Simulation summary

formula  symmetry  theory  formation energy [eV/atom]
MgZn3Te4  I-42m  HSE  -0.71
ScNiBa$_2$PO$_3$  P4/nmm  r²SCAN  -2.59
Sr24Sn3GeO32  Pm-3m  r2SCANh  -2.77
monoclinic VLiO$_3$  C2/c  r2SCAN+rVV10  -2.55